First-principles data

Formula; System; Theory; Remark; Nearest N neighbour distance from the Al solute [angstrom]; Nearest Cu neighbour distance from the Al solute [angstrom]; Nearest Si neighbour distance from the Al solute [angstrom]; Q_Bader(Al solute) [e]; V_Vor(Al solute) [Å³]
Al segregant at the coincidence interface between Cu(111) and β-Si₃N₄(0001); preferred site, area per solute 0.50 nm², surface cell ratio 9:1, relative rotation 0°, residual Si₃N₄ strain -0.3% / -0.3%; r2SCAN; an idealized interface, with no sites tried inside the Si3N4; 1.90; 2.47; 2.58; 1.98; 12.2